1. bare TiSi$_{2}$ (001) substrate (C54 phase), N atom (bonded to H, and to 2 Si and 2 Ti of the surface) of intact adsorbed NH, adsorbate coverage of 0.64 per nm²: PBEsol ΔSCF on r²SCAN+rVV10 geometries (remark: its lab check passed, but had no case like this; the thin slab distorts; the surface is metastable, as it has a lower form) core-level N 1s binding energy (from the Fermi level, calibrated to one measured line) 398.77 eV
2. hydroxylated monoclinic HfO2(001), with 7.6 bridging OH per nm², N atom (in C3H8HfN; bonded to 2 C and Hf) of the adsorbed product of the step O-H* + (O)2Hf(NEtMe)2* → (O)3Hf(NEtMe)* + HNEtMe (earlier: Hf(NEtMe)4 binds at O-H and loses NEtMe as HNEtMe, then the grafted group loses NEtMe as HNEtMe to another O-H), coverage 0.95 per nm²: HSE06 ΔSCF on r²SCAN+rVV10 geometries (remark: its lab check passed, but had no case like this; the product may have lower forms) core-level N 1s binding energy (from the vacuum level of the adsorbate-free surface, calibrated to one measured line) 402.81 eV
3. AlN(10-10), with one NH2 on each top Al and one H on each top N, surface N atom (bonded to H and Al, and to Sn of the adsorbate; accepting an H bond from N; level with the adsorbate-free surface's top heavy atom) beside the adsorbed product of the step N-H* + Sn(NMe2)4 → N-Sn(NMe2)3* + HNMe2, coverage 1.08 per nm²: r²SCAN ΔSCF on r²SCAN+rVV10 geometries (remark: its lab check passed, but had no case like this; the product may have lower forms) core-level N 1s binding energy (from the vacuum level of the adsorbate-free surface, calibrated to one measured line) 400.41 eV, core-level N 1s binding-energy shift (relative to the substrate's own line) -0.45 eV, initial-state part of the N 1s shift (relative to the substrate's own line) -0.53 eV, final-state (screening) part of the N 1s shift (relative to the substrate's own line) 0.08 eV
4. hydroxylated α-Al$_{2}$O$_{3}$(0001) slab carrying 15.3 bridging OH groups per square nanometer of surface, N atom (in a molecule with no bond to the surface; bonded to 2 C and Si; accepting an H bond from O) of intact adsorbed SiMe3(NEt2), adsorbate coverage of 0.73 per nm²: PBEsol ΔSCF on r²SCAN+rVV10 geometries (remark: its lab check passed, but had no case like this) core-level N 1s binding energy (from the vacuum level of the adsorbate-free surface, calibrated to one measured line) 402.96 eV
5. bare (0001) face of beta-Si$_{3}$N$_{4}$, surface N atom (bonded to 3 Si, and to Si of the adsorbate; 1.5 Å below the adsorbate-free surface's top heavy atom) beside reacted Si2Cl6 (split into Cl4Si2 (on N and Si) and 2 × Cl (on Si)), adsorbate coverage of 0.67 per nm²: PBEsol ΔSCF on r²SCAN+rVV10 geometries (remark: its lab check passed, but had no case like this; the surface is metastable, as it has a lower form; other products may be lower) core-level N 1s binding energy (from the vacuum level of the adsorbate-free surface, calibrated to one measured line) 404.02 eV, core-level N 1s binding-energy shift (relative to the substrate's own line) 1.21 eV
6. α-cristobalite SiO$_{2}$(101) surface with 2.4 OSi(CH3)3 and 2.4 OH groups per nm², N atom (in a molecule with no bond to the surface; bonded to 3 C; one of 2 alike) of intact adsorbed 1,3-dimethylimidazol-2-ylidene, adsorbate coverage of 0.61 per nm²: PBEsol ΔSCF on r²SCAN+rVV10 geometries (remark: its lab check passed, but had no case like this; one of several forms of this termination) core-level N 1s binding energy (from the vacuum level of the adsorbate-free surface, calibrated to one measured line) 406.00 eV
7. amorphous HfO2 between TaN(001) electrodes with 4.8 more O per nm², N atom (bonded to 1 Al at 1.93 Å and 4 Ta at 2.16 to 2.37 Å; bonded to the added Al; 0.3 Å into the electrode from the electrode's outer plane) at Al on Ta's site (in the electrode's outer plane) in a stack: r²SCAN ΔSCF (remark: atoms' shifts narrowly missed their lab check; one small model of the interface; the stack has a lower, rebuilt form) core-level N 1s binding energy (from the Fermi level, calibrated to one measured line) 397.05 eV, core-level N 1s binding-energy shift (relative to the mean line inside the electrode without the defect) -0.97 eV
8. bare (010) face of beta-Ga$_{2}$O$_{3}$, N atom (in C6H16NSi; bonded to 2 C and Si, and to Ga of the surface) of reacted SiH3(NiPr2) (split into C6H16NSi (on Ga and O) and H (on Ga)), adsorbate coverage of 0.73 per nm²: PBEsol ΔSCF on r²SCAN+rVV10 geometries (remark: its lab check passed, but had no case like this; the surface is metastable, as it has a lower form; other products may be lower) core-level N 1s binding energy (from the vacuum level of the adsorbate-free surface, calibrated to one measured line) 404.63 eV
9. adsorbate-free Rh (111) facet, N atom (bonded to H, and to 3 Rh of the surface) of intact adsorbed NH, adsorbate coverage of 1.01 per nm²: RPBE ΔSCF on r²SCAN+rVV10 geometries core-level N 1s binding energy (from the Fermi level, calibrated to one measured line) 397.72 eV
10. Cl-terminated Si(100)-(2×1) (one Cl per dimer atom), N atom (in C4H11N; bonded to 2 H and C, and to Si of the surface; donating 2 H bonds to Cl) of reacted tBuNH2 (bonded to the surface, from which Cl came loose), adsorbate coverage of 0.85 per nm²: PBEsol ΔSCF on r²SCAN+rVV10 geometries (remark: other products may be lower) core-level N 1s binding energy (from the vacuum level of the adsorbate-free surface, calibrated to one measured line) 405.86 eV
11. adsorbate-free Co (0001) facet, N atom (bonded to 3 C, and to Co of the surface) of intact adsorbed NEt3, adsorbate coverage of 1.19 per nm²: PBEsol ΔSCF on r²SCAN+rVV10 geometries (remark: its lab check passed, but had no case like this; the hole is probably overscreened in this small cell) core-level N 1s binding energy (from the Fermi level, calibrated to one measured line) 399.73 eV
12. TiN(111) with NH adsorbed at 100% of the lattice positions that the next N atoms would occupy, surface N atom (bonded to H and 3 Ti, and to Al of the adsorbate; 0.2 Å above the adsorbate-free surface's top heavy atom) beside the adsorbed product of the step N-H* + AlMe2(OiPr) → N-AlMe(OiPr)* + CH4, adsorbate coverage of 1.08 per nm²: RPBE ΔSCF on r²SCAN+rVV10 geometries (remark: its lab check passed, but had no case like this; an idealized termination; the product may have lower forms) core-level N 1s binding energy (from the Fermi level, calibrated to one measured line) 397.11 eV, core-level N 1s binding-energy shift (relative to the substrate's own line) -0.11 eV